formula  space group  case  functional  surface energy [J/m²]
tetragonal SrPdAgAs₂  P4/nmm  (100)-oriented surface, 8.8 Å thin film  PBEsol  0.89